{"compound": "Ga2AlAs3", "space_group": "P-4m2, No. 115", "system": "22% unlike-species pairs, P-4m2 ordering", "method": "PBE", "remark": "doubtful: it includes the strain energy of another functional's geometry", "total energy with respect to the P-4m2 configuration with 44% unlike-atom pairs [meV/atom]": -1.131}